DFT results

| compound | system | method | remark | E(+2/0) − E_V in terms of the 4H-SiC valence band edge [eV] |
|---|---|---|---|---|
| C_i near the SiO₂/4H-SiC(112̄0) interface | 1.3 Å into the amorphous SiO2 from interface 2, bonded to 1 C + 1 H + 1 O + 1 Si at charge +2, bonded to 1 O + 2 Si at charge -2 | HISS | one site in one model; the defect moves or rebonds away from this site; the same calculation in HSE06 missed its lab check | 1.07 |